* Ni8Al2P in Immm: DFT (r2SCAN) atomic volume 11.2 Å³ per atom
* C2H6Se6 in P2_1/c, at 2 GPa: HSE06+D3(BJ) theoretical direct band gap 0.493 eV